Calculated properties

Q: What does PET-OMat-S (machine-learned potential) give for AlCoU (P6̄2m) (biaxial ε_∥ = +2.25%, (0001) plane)?
A: The energy difference ΔE with respect to the unstrained lattice is 6.391 meV atom⁻¹ and the mean in-plane stress σ_∥ (positive = tensile) is 2.606 GPa.

Q: What does GGA-PBEsol give for Ni₉Hf₂Mg (P4/mmm) (biaxially strained by +2.4% in the (001) plane, cell otherwise fixed) (remark: doubtful)?
A: The energy difference ΔE with respect to the unstrained lattice is 16.16 meV atom⁻¹.

Q: What does MACE-MPA-0 (machine-learned potential) give for chalcopyrite copper aluminum sulfide (biaxial ε_∥ = +1%, (110) plane)?
A: The energy difference ΔE with respect to the unstrained lattice is 1.647 meV atom⁻¹ and the mean in-plane stress σ_∥ (positive = tensile) is 1.395 GPa.

Q: What does non-SCC DFTB (tight binding) give for silicon dioxide (P1) (under uniaxial strain of -1% in the [100] direction)?
A: The energy difference ΔE with respect to the unstrained lattice is 0.536 meV atom⁻¹ and the uniaxial normal stress (compression negative) is -1.053 GPa.

Q: What does MACE-MPA-0 (machine-learned potential) give for Zr3NiO (Cmcm) (+0.75% biaxial strain in the (010) plane)?
A: The energy difference ΔE with respect to the unstrained lattice is 1.121 meV atom⁻¹ and the mean in-plane stress σ_∥ (positive = tensile) is 1.446 GPa.

Task: estimate the PET-MAD-S 1.6 (machine-learned potential) result for YGa3 (Pm-3m) (-1% biaxial strain in the (001) plane).
Answer: energy difference ΔE with respect to the unstrained lattice 1.694 meV atom⁻¹ and mean in-plane stress σ_∥ (positive = tensile) -1.439 GPa

Q: What does MACE-MPA-0 (machine-learned potential) give for MoPSb (Cmc2₁) (biaxially strained by -2.4% in the (100) plane, cell otherwise fixed)?
A: The energy difference ΔE with respect to the unstrained lattice is 21.99 meV atom⁻¹ and the mean in-plane stress σ_∥ (positive = tensile) is -9.305 GPa.

Task: estimate the rev-vdW-DF2 result for Li₂TeCl₆ (P3̄1m) (under uniaxial strain of +1.5% in the [11̄00] direction).
Answer: energy difference ΔE with respect to the unstrained lattice 0.603 meV atom⁻¹ and uniaxial normal stress (compression negative) 0.545 GPa